| Formula | Space group | Case | lab value | Theory | Remark | Workfunction [eV] |
|---|---|---|---|---|---|---|
| B1 LaP (001) surface | - | 15.1 Å film | - | WC | - | 3.7 |
| orthorhombic PtSi | Pnma | (001) surface, 6.0 Å film | PtSi (Pnma): work function 4.97 eV | DFT (PBE) | - | 4.7 |
| TaNbMo₃ (11-20) surface | R3m | 4.5 Å film | - | revPBE | - | 4.0 |
| Cu3Sn | P63/mmc | (0001) surface, 4.3 Å film | - | DFT (PBEsol) | - | 4.5 |
| zincblende TlBi (110) surface | - | 9.7 Å film | - | PBEsol+D3 | - | 4.0 |
| KHg₂ | - | (110)-oriented film, about 11 Å thick | - | vdW-DF-cx | - | 2.9 |
| InBi | - | (100) film, about 12 Å thick, with P for the outermost Bi | - | DFT (PBEsol) | - | 4.3 |
| Ag₂CuAl₂ | - | (001)-oriented film, about 9 Å thick ({110} on the underlying tetragonal axes), with Pt for the outermost Ag | - | optB88-vdW | - | 4.8 |
| fluorite-type NiSi₂ (111) surface | - | 12.4 Å film | NiSi2 (Fm-3m): work function 5.03 eV | DFT-LDA | - | 4.7 |
| PdPtSTe | R3m | 2D form, 1 layer | - | DFT-LDA | doubtful | 5.8 |
| L12 ZrIr₃ (111) surface | - | 6.9 Å film | - | DFT (PBEsol) | - | 5.1 |
| In (110) surface | Im-3m | 16.2 Å film | In (tetragonal, In type, I4/mmm): work function 4.08 eV | DFT (PBE) | - | 3.9 |
| La3ScIn2 | P-3m1 | (10-10) surface, 19.2 Å film | - | DFT (PBE) | - | 3.2 |
| Co₂B (101) surface | I4/mcm | 7.9 Å film | - | DFT-LDA | - | 5.1 |
| LiAg | - | (110)-oriented film, about 13 Å thick, with Hf for the outermost Li | - | DFT (PBE) | - | 3.9 |
| Ga-I (010) surface | - | 3.8 Å film | Ga (Cmce): work function 4.2 eV (metallic) | r²SCAN+D3(BJ) | - | 4.2 |
| Ti₂Co₃Al₃ (11-20) surface | R3m | 5.5 Å film | - | DFT (PBEsol) | - | 4.0 |
| CrB-type CaSi (100) surface | - | 13.5 Å film | - | rVV10 | - | 3.7 |
| TiMoN₂ (11-20) surface | P-6m2 | 5.7 Å film | - | DFT (PBEsol) | - | 4.1 |
| HfSn₂S₅Se | - | P_S defect (site 3 of 5) in a sheet, 20% P | - | DFT (PBEsol) | doubtful | 6.1 |
| CaCoNiP₂ (100) surface | I-4m2 | 5.7 Å film | - | DFT (PBEsol) | - | 4.0 |
| CoCu | C2/m | (100) surface, 4.1 Å film | - | DFT (PBE) | - | 4.8 |
| RhPt | R-3m | (10-10) surface, 3.9 Å film | - | DFT (PBEsol) | - | 5.4 |
| LiMg₇ (11-20) surface | P-6m2 | 7.9 Å film | - | DFT (PBEsol) | - | 3.5 |
| corundum-type V2O3 | R-3c | (0001) surface, 9.6 Å film | V2O3 (R-3c): work function 4.9 eV (average for clean surface) | AM05 | - | 2.8 |
| Mg₂CdO₃ (10-10) surface | P-3m1 | 7.9 Å film | - | DFT-LDA | - | 3.9 |
| Zr2Ni2In | P4/mbm | (100) surface, 3.6 Å film | - | DFT (PBE) | - | 3.6 |
| hexagonal GeSb₂Te₄ (10-11) surface | - | 7.5 Å film | - | DFT (PBE) | - | 4.9 |
| CuSe₂ (001) surface | Pa-3 | 6.0 Å film | - | DFT (PBEsol) | - | 5.2 |
| Ti₄CN₃ (110) surface | P4/mmm | 6.3 Å film | - | WC | - | 3.1 |
| C40 TaSi2 | P6222 | (0001) surface, 11.0 Å film | TaSi2 (P6222): work function 4.71 eV (298 K) | DFT (PBE) | - | 4.2 |
| PtNiGeSi (100) surface | P2₁ | 14.6 Å film | - | AM05 | - | 4.6 |